Crystal	Space group	Method	Heat of formation [eV/atom]
LiAlSnPbO<sub>6</sub>	R3	RPA@r²SCAN	-2.04